Formula  Case  Method  Remark  Binding-energy shift of the Se 3d photoemission peak from its position in the defect-free material [eV]
cubic zinc selenide  nearest-neighbor H_i–In_Zn pair, charge 0, atom: Se with 3 Zn at 2.46 Å and 1 In at 2.84 Å, 2.8 Å from the defect  PBEsol ΔSCF on r²SCAN geometries  such values missed their lab check, which had only other elements  -0.07